Within r²SCAN, a single antimony impurity atom in TaSi in Immm is found to have a heat of solution of Sb of 1.54 eV, a heat of solution of Sb at saturation of 1.54 eV, a change of volume by one atom of Sb of 8.7 Å³ and an excess of the heat at saturation over that from the element of 0.00 eV.